DFT results

Task: estimate the harmonic transition-state theory on optB88-vdW//rev-vdW-DF2 result for the elementary step cyclo[C(CHCH)CHCHCHCH]* → cyclo[C(CHC)CHCHCHCH]* + H* on the Ru(10-11) surface (remark: the same calculation in rev-vdW-DF2 missed its lab check on barriers).
Answer: log10 k_fwd (s⁻¹) at 200 °C 9.3, log10 k_fwd (s⁻¹) at 300 °C 10.0, log10 k_fwd (s⁻¹) at 400 °C 10.5 and log10 of the reverse rate constant in s⁻¹ at 300 °C, per site at unit coverages 6.3

Q: What does harmonic transition-state theory on r²SCAN+rVV10//rev-vdW-DF2 give for the formation of CF3C(O)CC(CF3)O* and H* from an adsorbed hfac ligand on the Rh(211) facet (hfac: hexafluoroacetylacetonate) (remark: the same calculation in rev-vdW-DF2 missed its lab check on barriers; the slab's lower magnetic state isn't used)?
A: The log10 k_fwd (s⁻¹) at 200 °C is 2.7, the log10 k_fwd (s⁻¹) at 300 °C is 4.6, the log10 k_fwd (s⁻¹) at 400 °C is 6.0 and the log10 of the reverse rate constant in s⁻¹ at 300 °C, per site at unit coverages is 5.3.

Task: estimate the harmonic transition-state theory on optB88-vdW//rev-vdW-DF2 result for the dissociation of adsorbed HCOOH into adsorbed COOH and H on O-precovered Mo(110) (6.2 O atoms per nm²) (surface cell area 1.12 nm²) (remark: the same calculation in rev-vdW-DF2 missed its lab check on clean surfaces' barriers; the layer rearranges into a higher form than its reference, and a lower one may exist; the barrier may be too high, as the path starts above the reactants' lowest state).
Answer: log10 k_fwd (s⁻¹) at 200 °C 9.9, log10 k_fwd (s⁻¹) at 300 °C 10.5 and log10 k_fwd (s⁻¹) at 400 °C 11.0

Task: estimate the harmonic transition-state theory on optB88-vdW//rev-vdW-DF2 result for the reaction Ir(Cp)* + O* → Ir(cyclo[CCHCHCHCH])* + OH* on Ir(111) (remark: the same calculation in rev-vdW-DF2 missed its lab check on barriers).
Answer: lg(k_f/s⁻¹) at 200 °C, site-normalised, unit coverages -7.0, lg(k_f/s⁻¹) at 300 °C, site-normalised, unit coverages -3.6, lg(k_f/s⁻¹) at 400 °C, site-normalised, unit coverages -1.2 and log10 of the reverse rate constant in s⁻¹ at 300 °C, per site at unit coverages 6.2